{"compound": "Li2MnSe2", "space_group": "P-42m", "method": "r2SCAN+rVV10", "computed minimum direct band gap [eV]": 2.41}
{"compound": "Cs3HgCl5", "space_group": "I4/mcm", "method": "HSE06", "computed minimum direct band gap [eV]": 4.05}
{"compound": "Na2TiO3", "space_group": "C2/c", "method": "HSE06", "computed minimum direct band gap [eV]": 5.57, "ρ_calc [g/cm^3]": 2.95, "energy relative to competing phases [meV atom⁻¹]": -32, "experiment": "Na2TiO3 (phase not stated): density 3.19 g/cm³"}
{"compound": "Zn2GaSi2As5", "space_group": "C2", "method": "HSE06", "computed minimum direct band gap [eV]": 1.84}